Simulation summary

a-InZnO (In:Zn = 1:2), O atom (neighbours Zn at 1.92 Å (which has 3 O), In at 2.10 Å (5 O), Zn at 2.11 Å (5 O), In at 2.19 Å (5 O); 2.94 Å from the defect) at an O vacancy holding one H (charge +1; as H on metal; the missing O was bonded to 1 In and 3 Zn; nearest metals Zn at 1.9 Å, Zn at 1.9 Å, In at 2.4 Å, Zn at 2.8 Å and In at 3.0 Å) / LAK ΔSCF on r²SCAN geometries (remark: not checked against measurements; a learned potential made the glass; includes a lasting rearrangement of the glass; without the cell's charged background, about 0.2 eV higher per unit of positive charge) / O 1s core-level binding energy shift relative to the O average in the defect-free film 0.12 eV
bromellite (BeO), lithium–vacancy defect pair (Li_Be–V_O), charge +1, atom: O with 3 Be at 1.58 to 1.60 Å and 1 Li at 1.77 Å, 1.8 Å from the defect / r²SCAN ΔSCF (remark: such values missed their lab check) / O 1s core-level shift relative to the perfect crystal -0.36 eV / initial-state O 1s binding-energy shift with respect to the pristine crystal -0.45 eV / ΔEB(O 1s) due to final-state effects (vs. the pristine host) 0.09 eV
amorphous oxide with a metal composition of In:Ga:Zn = 2:3:1, O atom (neighbours Zn at 1.97 Å (which has 5 O), Ga at 1.98 Å (5 O), In at 2.24 Å (5 O), In at 2.41 Å (5 O)), non-defective cell, melt-quench realization 4 / HSE06 ΔSCF on r²SCAN geometries (remark: not checked against measurements; a learned potential made the glass) / O 1s core-level binding energy shift relative to the O average in the defect-free film -0.64 eV
4H-SiC, oxygen–scandium defect pair (O_C–Sc_Si), 4H polytype, charge -1, on the C site with 4 Si at 1.88 to 1.90 Å and the Si site with 4 C at 1.88 to 1.89 Å, atom: O with 2 Si at 1.67 to 1.68 Å and 1 Sc at 2.11 Å, part of the defect / r²SCAN ΔSCF (remark: such values missed their lab check) / O 1s XPS chemical shift vs. O on the C site (q = +2) -2.85 eV / initial-state O 1s binding-energy shift with respect to the O_C defect with charge +2 -3.61 eV / final-state screening term in ΔEB(O 1s) relative to O_C(q = +2) 0.76 eV
amorphous In-Zn oxide (In:Zn = 2:1), O atom (neighbours In at 2.06 Å (which has 6 O), In at 2.09 Å (6 O), In at 2.12 Å (6 O); 3.69 Å from the defect) at an O vacancy holding one H (charge -1; as H on metal; the missing O was bonded to 2 In and 2 Zn; nearest metals Zn at 2.1 Å, Zn at 2.2 Å, In at 2.5 Å, In at 2.5 Å and In at 3.2 Å) / LAK ΔSCF on r²SCAN geometries (remark: not checked against measurements; a learned potential made the glass; the structure isn't a minimum in HSE06; it may ionize in a larger cell; metals trap two of the electrons, and in HSE06 such forms are almost never as stable as charge +1; includes a lasting rearrangement of the glass; without the cell's charged background, about 0.2 eV higher per unit of positive charge) / O 1s core-level binding energy shift relative to the O average in the defect-free film -0.29 eV
a-InGaZnO4 cooled at a rate of 3 × 10¹² K/s, O atom (of a hydroxyl; neighbours Ga at 1.91 Å (which has 4 O), Ga at 1.93 Å (4 O); H at 0.980 Å; 0.98 Å from the defect) at interstitial H (charge -1; as a hydroxyl; nearest metals Ga at 2.4 Å, Ga at 2.4 Å, Zn at 2.6 Å, Ga at 3.2 Å and Ga at 3.3 Å) / LAK ΔSCF on r²SCAN geometries (remark: a learned potential made the glass; it may ionize in a larger cell; metals trap two of the electrons, and in HSE06 such forms are almost never as stable as charge +1; without the cell's charged background, about 0.2 eV higher per unit of positive charge) / O 1s core-level binding energy shift relative to the O average in the defect-free film 2.10 eV
amorphous Al2O3/amorphous InGaZnO4 heterostructure, O atom (bonded to 1 Ga at 1.81 Å, 1 Zn at 1.91 Å and 1 In at 2.21 Å; 5.6 Å from the defect's centre; 1.7 Å into the amorphous InGaZnO4 from the interface) at an O vacancy with added 2 H (charge +4; 1.9 Å into the amorphous InGaZnO4 from the interface) in a stack / PBEsol ΔSCF on HSE06 geometries (remark: atoms' shifts narrowly missed their lab check; one small model of the interface; includes a wider rearrangement of the stack; atoms move off their sites; the passivant doesn't stay bonded at the defect) / O 1s core-electron binding energy shift (ΔCEBE), zeroed at the interior average of the amorphous InGaZnO4 film without the defect 0.31 eV / initial-state (IS) core-level shift ΔEIS of O 1s, with the mean binding energy inside the defect-free amorphous InGaZnO4 taken as zero 0.08 eV / O 1s CLS, screening part (ref. mean line inside defect-free a-InGaZnO4) 0.23 eV
a-InZnO (In:Zn = 5:1), O atom (neighbours In at 2.14 Å (which has 6 O), In at 2.17 Å (5 O), In at 2.20 Å (6 O), In at 2.46 Å (6 O); 3.7 Å from the defect) at an O vacancy holding one H (charge -1; as H on metal; the missing O was bonded to 3 In; nearest metals In at 1.7 Å, In at 2.0 Å, In at 2.3 Å, In at 2.9 Å and Zn at 3.4 Å) / r²SCAN ΔSCF (remark: not checked against measurements; a learned potential made the glass; the structure isn't a minimum in HSE06; it may ionize in a larger cell; metals trap two of the electrons, and in HSE06 such forms are almost never as stable as charge +1; without the cell's charged background, about 0.2 eV higher per unit of positive charge) / O 1s core-level binding energy shift relative to the O average in the defect-free film -0.41 eV